hexagonal zinc(II) oxide (ZnO) (No. 186), wurtzite structure, in shear on (10-10) along [0001], other stresses relaxed
functional: r²SCAN
remark: past the first instability in r2SCAN
interatomic distance of the most elongated Zn-O neighbor pair at 31.5% applied shear strain: 2.060 Å
interatomic distance of the most elongated Zn-O neighbor pair at 32.6% applied shear strain: 2.072 Å
interatomic distance of the most elongated Zn-O neighbor pair at 35% applied shear strain: 2.123 Å